Calculated properties

HSE06 gives Be2Si2As3P (C2, monoclinic) a theoretical least direct gap of 1.66 eV, a theoretical band gap with spin-orbit coupling of 1.51 eV, a density of 3.75 g/cm³ and an energy above competing phases of 4 meV/atom. HSE06 gives orthorhombic SrGe2 a theoretical least direct gap of 0.99 eV. HSE06 predicts that Ba2VN3 (Cmce) has a theoretical least direct gap of 2.40 eV. HSE06 predicts that SnCuLa3S7 (P63, hexagonal) has a theoretical least direct gap of 2.89 eV and a theoretical band gap with spin-orbit coupling of 2.85 eV. r2SCANh gives Ge2TeSe (R-3m, rhombohedral) a theoretical least direct gap of 0.50 eV, a density of 6.02 g/cm³ and an energy above competing phases of 122 meV/atom. HSE06 gives MgKSb (P4/nmm, tetragonal) a theoretical least direct gap of 1.89 eV and a theoretical band gap with spin-orbit coupling of 1.67 eV. HSE06 gives rhombohedral BaCN2 a theoretical least direct gap of 3.30 eV, a theoretical band gap with spin-orbit coupling of 3.28 eV, a density of 3.63 g/cm³ and an energy above competing phases of 61 meV/atom. Measurements on BaCN2 (orthorhombic, Pn21a or Pnma) find a density of 3.11 g/cm³ (single crystal, X-ray density, X-ray diffraction). HSE06 predicts that zinc-blende CdTe (F-43m) has a theoretical least direct gap of 1.57 eV and a theoretical band gap with spin-orbit coupling of 1.27 eV. Measurements on it find a band gap of 1.45 eV (298 K) and a band gap of 1.5 eV (zinc blende). HSE06 predicts that Mg2BaO3 (Immm, orthorhombic) has a theoretical least direct gap of 4.93 eV, a theoretical band gap with spin-orbit coupling of 4.70 eV, a density of 4.92 g/cm³ and an energy above competing phases of 47 meV/atom. HSE06 gives SnTbO3Cl (C2/m, monoclinic) (remark: 4f levels left out) a theoretical least direct gap of 5.02 eV and a theoretical band gap with spin-orbit coupling of 4.96 eV. HSE06 predicts that GaCuTeS (Cc, monoclinic) has a theoretical least direct gap of 1.69 eV and a theoretical band gap with spin-orbit coupling of 1.62 eV. HSE06 gives InHoTe2 (R-3m, rhombohedral) (remark: 4f levels left out) a theoretical least direct gap of 1.31 eV. HSE06 predicts that HfZnN2 (Pna21, orthorhombic) has a theoretical least direct gap of 4.30 eV and a theoretical band gap with spin-orbit coupling of 3.69 eV. HSE06 gives Ag3SF (R3, rhombohedral) a theoretical least direct gap of 1.66 eV. HSEsol gives Cd2HgMgSe4 (I-42m, tetragonal) a theoretical least direct gap of 1.51 eV, a theoretical band gap with spin-orbit coupling of 1.39 eV, a density of 5.78 g/cm³ and an energy above competing phases of 12 meV/atom. HSE06 gives NaGaGeS4 (I-4) a theoretical least direct gap of 3.94 eV and a theoretical band gap with spin-orbit coupling of 3.93 eV. HSE06 gives Be2MgTe3 (Cc, monoclinic) a theoretical least direct gap of 3.09 eV and a theoretical band gap with spin-orbit coupling of 2.46 eV. r2SCAN gives MgSb4O8 (P-1, triclinic) a theoretical least direct gap of 2.28 eV. HSE06+D3 gives Sn2Bi2Se5 (P-3m1, trigonal) a theoretical least direct gap of 0.38 eV, a theoretical band gap with spin-orbit coupling of 0.00 eV, a density of 7.26 g/cm³ and an energy above competing phases of 19 meV/atom. As measured, Sn2Bi2Se5 (orthorhombic) has a density of 6.7046 g/cm³ (calculated from X-ray cell). HSE06 predicts that Fe4Y3GdO12 (Pm, monoclinic) has a theoretical least direct gap of 3.64 eV, a density of 6.18 g/cm³ and an energy above competing phases of 9 meV/atom. HSE06+D3 gives SnGa2CdAs4 (I-42m, tetragonal) a theoretical least direct gap of 0.80 eV, a theoretical band gap with spin-orbit coupling of 0.68 eV, a density of 5.68 g/cm³ and an energy above competing phases of 23 meV/atom. HSE06 gives InGeSe3 (P-31m) a theoretical least direct gap of 1.83 eV. HSE06 gives LiKTe (P4/nmm, tetragonal) a theoretical least direct gap of 3.28 eV and a theoretical band gap with spin-orbit coupling of 3.01 eV. HSE06 predicts that scheelite-type TcNaO4 has a theoretical least direct gap of 4.10 eV and a theoretical band gap with spin-orbit coupling of 4.10 eV.